Computed values

Formula & System & Theory & Remark & Result \\
\hline
amorphous In-Ga-Zn oxide (In:Ga:Zn = 1:3:2) & O atom (bonded to 1 In, 2 Ga and 1 Zn; to 1 In, 1 Ga and 1 Zn without the defect; 3.65 Å from the defect) at an O vacancy (charge +2; the missing O was bonded to 3 Ga; nearest metals Ga at 1.7 Å, Ga at 1.9 Å, Zn at 3.1 Å, Zn at 3.3 Å and Ga at 3.4 Å) & HSE06 on r2SCAN geometries & such values missed their lab check; a learned potential made the glass; includes a lasting rearrangement of the glass & ¹⁷O NMR quadrupolar coupling parameter C_Q 4.50 MHz \\
amorphous In-Ga-Zn oxide (In:Ga:Zn = 1:2:1) & O atom (bonded to 1 In, 1 Ga and 1 Zn at 1.82 to 2.20 Å), defect-free, quenched sample 2 & DFT (r2SCAN) & such values missed their lab check; a learned potential made the glass & ¹⁷O NMR quadrupolar coupling parameter C_Q 5.22 MHz; quadrupole asymmetry parameter η 0.70 \\
amorphous-phase InGaZnO$_4$ & O atom (bonded to 2 In and 2 Zn; 3.11 Å from the defect) at an O vacancy holding one H (charge +1; as H on metal; the missing O was bonded to 3 In and 1 Zn; nearest metals In at 2.1 Å, In at 2.3 Å, In at 2.4 Å, Zn at 2.4 Å and Zn at 3.0 Å) & HSE06 on r2SCAN geometries & such values missed their lab check; a learned potential made the glass & ¹⁷O NMR quadrupolar coupling parameter C_Q 4.27 MHz \\
a-InGaZnO (In:Ga:Zn = 2:1:1) & O atom (bonded to 1 In and 3 Zn at 1.91 to 2.19 Å), melt-quench model no. 7, without defects & DFT (r2SCAN) & such values missed their lab check; a learned potential made the glass & ¹⁷O NMR quadrupolar coupling parameter C_Q 3.30 MHz; quadrupole asymmetry parameter η 0.82 \\
amorphous In-Ga mixed oxide with a molar In-to-Ga ratio of 1:1 & O atom (bonded to 2 In and 2 Ga; 2.76 Å from the defect) at an O vacancy (charge +2; the missing O was bonded to 2 In and 1 Ga; nearest metals In at 2.2 Å, In at 2.4 Å, Ga at 2.8 Å, Ga at 3.1 Å and Ga at 3.4 Å) & HSE06 on r2SCAN geometries & such values missed their lab check; a learned potential made the glass; includes a lasting rearrangement of the glass & ¹⁷O NMR quadrupolar coupling parameter C_Q -2.92 MHz \\
a-InGaZnO (In:Ga:Zn = 1:1:2) & O atom (bonded to 1 In, 1 Ga and 2 Zn; to 1 In, 2 Ga and 1 Zn without the defect; 3.96 Å from the defect) at interstitial H (charge -1; as a hydroxyl; nearest metals Zn at 2.4 Å, Zn at 2.5 Å, In at 2.7 Å, Zn at 2.8 Å and Zn at 3.3 Å) & LAK on r2SCAN geometries & such values missed their lab check; a learned potential made the glass; metals trap two of the electrons, and in HSE06 such forms are almost never as stable as charge +1; includes a lasting rearrangement of the glass & ¹⁷O NMR quadrupolar coupling parameter C_Q -2.22 MHz \\
amorphous In-Ga-Zn oxide (In:Ga:Zn = 5:1:3) & O atom (bonded to 3 In; 3.19 Å from the defect) at interstitial H (charge +1; as a hydroxyl; nearest metals Zn at 2.4 Å, In at 2.6 Å, Ga at 2.6 Å, In at 2.8 Å and In at 3.1 Å) & LAK on r2SCAN geometries & such values missed their lab check; a learned potential made the glass & ¹⁷O NMR quadrupolar coupling parameter C_Q 4.08 MHz \\
a-InGaZnO (In:Ga:Zn = 10:1:1) & O atom (bonded to 4 In; 3.79 Å from the defect) at an O vacancy holding one H (charge +1; as H on metal; the missing O was bonded to 3 In; nearest metals In at 2.0 Å, In at 2.3 Å, In at 2.4 Å, In at 3.1 Å and In at 3.6 Å) & HSE06 on r2SCAN geometries & such values missed their lab check; a learned potential made the glass & ¹⁷O NMR quadrupolar coupling parameter C_Q -3.09 MHz \\
amorphous-phase In$_2$O$_3$ & O atom (bonded to 3 In at 2.00 to 2.14 Å), melt-quench model no. 1, without defects & r2SCAN with semicore states & such values missed their lab check; a learned potential made the glass & ¹⁷O NMR quadrupolar coupling parameter C_Q 5.28 MHz \\
amorphous In-Ga mixed oxide with a molar In-to-Ga ratio of 1:2 & O atom (bonded to 1 In and 2 Ga at 1.87 to 2.14 Å), melt-quench model no. 2, without defects & HSE06 on r2SCAN geometries & such values missed their lab check; a learned potential made the glass & ¹⁷O NMR quadrupolar coupling parameter C_Q 5.58 MHz \\
a-InGaZnO (In:Ga:Zn = 4:2:3) & O atom (bonded to 2 In and 1 Ga; to 3 In and 1 Ga without the defect; 3.71 Å from the defect) at interstitial H (charge +1; as a hydroxyl; nearest metals Zn at 2.4 Å, In at 2.5 Å, Zn at 2.6 Å, In at 2.7 Å and Ga at 3.0 Å) & LAK on r2SCAN geometries & such values missed their lab check; a learned potential made the glass & ¹⁷O NMR quadrupolar coupling parameter C_Q 3.52 MHz \\
amorphous Ga-Zn mixed oxide with a molar Ga-to-Zn ratio of 1:5 & O atom (bonded to 3 Zn; 3.93 Å from the defect) at interstitial H (charge -1; as a hydroxyl; nearest metals Zn at 2.4 Å, Zn at 2.4 Å, Zn at 2.6 Å, Zn at 2.6 Å and Zn at 3.3 Å) & DFT (r2SCAN) & such values missed their lab check; a learned potential made the glass; it may ionize in a larger cell; metals trap two of the electrons, and in HSE06 such forms are almost never as stable as charge +1; includes a lasting rearrangement of the glass & ¹⁷O NMR quadrupolar coupling parameter C_Q 4.23 MHz; quadrupole asymmetry parameter η 0.58 \\